Computed values

binary-encounter-Bethe (BEB) theory on Hartree-Fock orbitals with an ωB97M-V threshold run on gaseous c-C3H6, name: cyclopropane (remark: not checked against measurements) finished: electron-impact ionization rate coefficient (Maxwellian electrons, kT = 2 eV) = 1.5e-16 m³/s, electron-impact ionization rate coefficient (Maxwellian electrons, kT = 3 eV) = 1.4e-15 m³/s, electron-impact ionization rate coefficient (Maxwellian electrons, kT = 5 eV) = 9.5e-15 m³/s, electron-impact ionization rate coefficient (Maxwellian electrons, kT = 10 eV) = 5.2e-14 m³/s
r2SCAN+rVV10//rev-vdW-DF2 run on Zn(acac)* → Zn* + acac* on the Ru(0001) surface, acac: acetylacetonate (remark: this method puts whole depositions too far uphill) finished: reaction energy (each species adsorbed separately) = -0.04 eV
CCSD(T)//PBE0-D3(BJ) run on gas-phase reaction HfCl3(Me-amd) → HfCl2(Me-amd) + Cl, Me-amd: N,N'-dimethylacetamidinato (remark: not checked against measurements) finished: bond dissociation enthalpy at 298 K = 501.2 kJ/mol
a collision-limit estimate on ωB97M(2)//PBE0-D3(BJ) run on gas-phase reaction InMe2Ph → InMe2 + Ph (remark: not checked against measurements) finished: log10 of an upper bound on the high-pressure rate constant in s⁻¹ (200 °C) = -16.0, log10 of an upper bound on the high-pressure rate constant in s⁻¹ (300 °C) = -9.8, log10 of an upper bound on the high-pressure rate constant in s⁻¹ (400 °C) = -5.5
ωB97M-V//ωB97X-D3(BJ) run on gas-phase reaction HCl + cyclo[OSiH2OSiH2OSiH2] → HOSiH2OSiH2OSiH2Cl, second reactant: a molecular model of a siloxane ring of three Si; surface modeled: silica (remark: not checked against measurements; part of the path wasn't followed, so the barrier may be higher) finished: activation enthalpy at 298 K (from separated reactants, singlet path) = 79.8 kJ/mol
ωB97M-V//ωB97X-D3(BJ) run on gaseous SbMe2(NHMe), name: dimethyl(methylamido)antimony (remark: not checked against measurements) finished: vertical ionization energy = 8.36 eV, adiabatic ionization energy = 7.58 eV
r2SCAN on r2SCAN+rVV10 geometries run on hydroxylated m-ZrO2(-111) slab with 4.5 bridge-bonded OH per nm² of surface, surface O atom (bonded to H and Zr, and to C of the adsorbate; 0.7 Å above the adsorbate-free surface's top heavy atom) beside intact adsorbed hexafluoroacetylacetone (enol), coverage 0.75 per nm² (remark: at best metastable, as a reacted form is lower; a bond of the surface opens) finished: Bader charge of O (ground state) = -1.23 e, Bader charge of O (with the core hole, counting its charge) = -0.79 e
r²SCAN run on hexagonal La2O3 (P-3m1), Sc on La's site finished: unpaired electrons (charge +2) = 0.0, unpaired electrons (charge 0) = 0.0, unpaired electrons (charge -1) = 1, local moment on the Sc atom (charge -1, in its PAW sphere) = 0.01 μB
HSE06 on r2SCAN geometries run on amorphous gallium zinc oxide with an atomic Ga:Zn ratio of 1:1, Ga atom (bonded to 4 O at 1.81 to 1.86 Å), defect-free, quenched sample 1 (remark: such values missed their lab check; a learned potential made the glass) finished: quadrupole coupling C_Q of ⁷¹Ga = -9.0 MHz
r2SCAN+rVV10//rev-vdW-DF2 run on Al(C2H5)3* + TaF5* → Al(C2H5)3F* + TaF4* step on the (110) surface of Al3Ta with Al termination (remark: the same calculation in rev-vdW-DF2 missed its lab check; only an estimate, as no saddle converged; further bonds break past the saddle) finished: activation barrier from the separately adsorbed reactants = 0.16 eV
PBEsol (partly with r2SCAN force constants) + T-matrix and Boltzmann transport run on C (Fd-3m), Mn substitutional, q = -1, n_def = 1 × 10²⁰ cm⁻³, no scattering by free carriers (remark: the same calculation in r2SCAN missed its lab check on dopants that give free carriers; from a small supercell, whose images affect the defect strongly) finished: mean phonon-defect scattering rate from the force-constant change alone (4 THz) = 0.22 ns⁻¹, mean phonon-defect scattering rate from the force-constant change alone (6 THz) = 1.1 ns⁻¹, mean phonon-defect scattering rate from the force-constant change alone (8 THz) = 3.8 ns⁻¹, mean phonon-defect scattering rate from the force-constant change alone (12 THz) = 36 ns⁻¹, mean phonon-defect scattering rate from the force-constant change alone (16 THz) = 190 ns⁻¹, mean phonon-defect scattering rate from the force-constant change alone (24 THz) = 88 ns⁻¹
a collision-limit estimate on PBE0-D3(BJ) with Lindemann falloff run on gas-phase reaction CH2CCHC(CH2)OH → CH2C(OH)CHCCH + H (remark: not checked against measurements) finished: log10 of an upper bound on the rate constant in s⁻¹ (300 °C, in 100 Pa of N2) = -14.0
HSE06 on r2SCAN geometries run on low-density amorphous InGaZnO4 (5.53 g/cm³), O atom (bonded to 3 In at 2.06 to 2.20 Å), defect-free, quenched sample 1 (remark: such values missed their lab check; a learned potential made the glass) finished: quadrupole coupling C_Q of ¹⁷O = -3.57 MHz
PBEsol run on N adatom on Ti(0001) (remark: the program warned about an electronic state) finished: distance to the nearest Ti atom (at its lowest site) = 1.93 Å, height above the clean surface's outermost atom (at its lowest site) = 0.27 Å, magnitude of its Hirshfeld spin moment (at its lowest site) = 0.00 μB
PBEsol ΔSCF on r2SCAN+rVV10 geometries run on OH-terminated α-cristobalite SiO2(101) bearing 4.9 single Si–OH groups per square nanometer, surface O atom (bonded to H and Si, and to Al of the adsorbate; donating an H bond to O; 0.2 Å below the adsorbate-free surface's top heavy atom) beside intact adsorbed Al2Me6, coverage 0.61 per nm² (remark: its lab check passed, but had no case like this; partly dissociated, with a bond stretched by over 18%) finished: core-level O 1s binding energy (from the vacuum level of the adsorbate-free surface, calibrated to one measured line) = 539.34 eV, core-level O 1s binding-energy shift (relative to the substrate's own line) = 1.40 eV
HSE06-D3(BJ)//r2SCAN+rVV10 with a CCSD(T) cluster correction run on otherwise hydrogen-terminated Si(110) surface, reaction AlCl3(g) → AlCl2* + Cl* (dissociative adsorption) at two bonded surface atoms (bare Si and bare Si), 1.25 nm² cell (remark: not checked against measurements) finished: reaction energy (from the separated reactants to the product) = -2.17 eV
LAK on r2SCAN geometries run on InGaZnO4:Sn (R3m, 11.1% substitution on the In site, [Sn] = 1.4×10²¹ cm⁻³), crystal with Ga and Zn in separate layers, periodic array of neutral dopants, at the undoped r2SCAN lattice, no spin-orbit coupling (remark: not checked against measurements) finished: Fermi level above the conduction band edge (undoped host with as many electrons in rigid bands) = 1.309 eV, density of states at the Fermi level (undoped host with as many electrons in rigid bands) = 2.1e+21 per eV per cm³
transition-state theory on rev-vdW-DF2//r2SCAN+rVV10 run on bare molybdenum(110), reaction [C4H9S]* + AlEt3 → Et* + [C4H9S]AlEt2 (AlEt3 = triethylaluminium) at a full inhibitor layer of butanethiol (bound by BuSH → C4H9S* + ½ H2; 5.9 per nm²), less one molecule per cell,, 1.54 nm² cell, gas at 10 Pa (remark: not checked against measurements; a higher saddle may lie on the way; from a constrained structure, not a true saddle; the top may be a constrained point on the way into the layer; with estimated vibrations) finished: log10 of the rate constant of the reaction from the adsorbed state in s⁻¹ (250 °C) = -9.5
scalar-relativistic r2SCAN run on isolated neutral N–Cs atom pair, lowest electronic state found, spin-unrestricted finished: expectation value of S² (1.8 Å apart) = 0.00, expectation value of S² (2 Å apart) = 2.01, expectation value of S² (2.2 Å apart) = 2.01
LDA run on Sc-doped wurtzite GaN with Sc on 16.7% of cation sites, (0001) film at +3% biaxial strain, one quasi-random Ga40Sc8N48 cell (remark: not checked against measurements) finished: electromechanical coupling kt² = 11.9 %
RPBE ΔSCF on r2SCAN+rVV10 geometries run on bare RuAl(110), O atom (in C6H15O3Si; bonded to C and Si, and to Ru of the surface) of reacted Si(OEt)4 (split into C6H15O3Si (on Al and Ru) and C2H5O (on Al and Ru)), coverage 1.00 per nm² (remark: not checked against measurements; other products may be lower) finished: core-level O 1s binding-energy shift (relative to O bonded to C and Si in gaseous Si(OEt)4, after adding the adsorbate-free surface's work function) = -0.70 eV
optB88-vdW//rev-vdW-DF2 run on breakdown of SiHCH3 already adsorbed on Ni/Si-terminated NiSi(111) into CH3* and SiH* (remark: not checked against measurements) finished: reaction energy (each species adsorbed separately) = -0.79 eV
DD-PBE0 on r2SCAN+rVV10 geometries run on perovskite BaTiO3, (110) film at +2% biaxial strain, space group Cm (remark: not checked against measurements) finished: calculated band gap = 4.10 eV
rev-vdW-DF2 run on reaction Ir(chd)* + O* → Ir(cyclo[CH2CHCHCHCHCH])* + OH* on Ir(111), chd: 1,3-cyclohexadiene (remark: this method missed its lab check) finished: activation barrier from the separately adsorbed reactants = 1.16 eV